- orthorhombic Rb₂TlAsO₄ in Imm2: LDA (remark: doubtful) harmonic average of the effective mass of holes over crystal directions 0.954 m₀
- SnPt3S8 in C2/m: OFR2 (remark: doubtful) harmonic average of the effective mass of holes over crystal directions 1.431 m₀
- tetragonal NaAlZrO₄ in I4̄: r2SCAN harmonic average of the effective mass of holes over crystal directions 3.429 m₀
- tetragonal BiSbOS₂ in P4/nmm: r²SCAN+D3(BJ) harmonic average of the effective mass of holes over crystal directions 0.051 m₀
- MgLa2SiO6 in R-3: r2SCAN harmonic average of the effective mass of holes over crystal directions 1.788 m₀
- orthorhombic CsKS₂ in Imm2: PBEsol (remark: doubtful: two programs disagree under PBEsol) harmonic average of the effective mass of holes over crystal directions 2.279 m₀
- Ba4SbTe2Br in I4/mmm: r2SCAN harmonic average of the effective mass of holes over crystal directions 0.424 m₀
- tetragonal AgCd₂AlSe₄ in I4̄2m: OFR2 harmonic average of the effective mass of holes over crystal directions 0.372 m₀
- tetragonal Li₂HgTe₂ in I4/mmm: r2SCAN harmonic average of the effective mass of holes over crystal directions 0.486 m₀, median photon energy of the optical transitions 4.463 eV
- orthorhombic MgCd₃As₈ in C222: GLLB-SC harmonic average of the effective mass of holes over crystal directions 0.235 m₀
- trigonal RaAs₂O₆ in P3̄1m: r²SCAN+D3(BJ) harmonic average of the effective mass of holes over crystal directions 2.138 m₀
- orthorhombic TiSi₃C₄ in Amm2: GLLB-SC (remark: doubtful) harmonic average of the effective mass of holes over crystal directions 0.831 m₀
- orthorhombic BaAgAuSe₂ in Cmme: optPBE-vdW harmonic average of the effective mass of holes over crystal directions 0.321 m₀
- tetragonal Na₂SrSbF in P4/mmm: r2SCAN (remark: doubtful: two programs disagree under PBEsol) harmonic average of the effective mass of holes over crystal directions 0.307 m₀
- monoclinic ZnCdSn₂P₂As₂ in C2: r2SCAN harmonic average of the effective mass of holes over crystal directions 0.114 m₀, maximum phonon frequency at Γ (simulation cell) 328.2 cm^-1, mixing energy relative to CdSnPAs and ZnSnPAs in the I212121 structure 6.837 meV per atom
- HgHfF6 in R-3: r2SCAN (remark: doubtful: it relaxed to a cell whose proportions differ from the given one's by over 8%) harmonic average of the effective mass of holes over crystal directions 1.647 m₀, Voigt–Reuss–Hill shear modulus 9.48 GPa, Hill-averaged Young's modulus 22.08 GPa, single-crystal elastic constant C11 19.57 GPa, single-crystal elastic constant C12 -1.67 GPa
- monoclinic GaB₃As₂PSb in Cm: r2SCAN (remark: doubtful: the gap is so narrow that the bands may be inverted) harmonic average of the effective mass of holes over crystal directions 0.532 m₀
- triclinic AlPOTe₂Se in P1: LDA harmonic average of the effective mass of holes over crystal directions 1.158 m₀
- cubic Rb₂CaZnF₆ in Fm3̄m: r2SCAN (remark: doubtful) harmonic average of the effective mass of holes over crystal directions 2.132 m₀
- monoclinic MgVO₂ in C2/m: MGGAC (remark: doubtful) harmonic average of the effective mass of holes over crystal directions 3.198 m₀
- tetragonal Ga₅P₄Sb in I4̄m2: TASK harmonic average of the effective mass of holes over crystal directions 0.234 m₀
- MgCd3HgS5 in R3m: r2SCAN harmonic average of the effective mass of holes over crystal directions 0.375 m₀
- rhombohedral strontium carbonate (SrCO₃) in R3m: MS-PBEl harmonic average of the effective mass of holes over crystal directions 2.029 m₀
- tetragonal Sc₂InGa₂N₅ in I4mm: MS1 harmonic average of the effective mass of holes over crystal directions 0.657 m₀
- MgGa4O7 in C2/c: r²SCAN+D3(BJ)-ATM harmonic average of the effective mass of holes over crystal directions 1.387 m₀
- tetragonal LuScTa₂O₈ in I4̄m2: mBJ harmonic average of the effective mass of holes over crystal directions 2.012 m₀
- monoclinic CsHS₃ in P2₁: r²SCAN+SOC (remark: doubtful) harmonic average of the effective mass of holes over crystal directions 2.870 m₀
- RbNaCdSe2 in I-4m2: LDA harmonic average of the effective mass of holes over crystal directions 0.421 m₀
- orthorhombic MgCa₂S₃ in Immm: PBEsol harmonic average of the effective mass of holes over crystal directions 0.491 m₀, Voigt–Reuss–Hill shear modulus 42.79 GPa, Hill-averaged Young's modulus 105.4 GPa, Poisson's ratio (Hill) 0.232, polycrystalline longitudinal sound velocity 6.768 km/s
- rhombohedral KIrSe₂ in R3m: r2SCAN harmonic average of the effective mass of holes over crystal directions 0.965 m₀
- monoclinic CuCoS₂ in P2₁/m: LDA+U (remark: doubtful: the gap is so narrow that the bands may be inverted) harmonic average of the effective mass of holes over crystal directions 0.764 m₀
- Zn2GeSiSb4 in I-4: r2SCAN harmonic average of the effective mass of holes over crystal directions 0.083 m₀, maximum phonon frequency at Γ (simulation cell) 332.2 cm^-1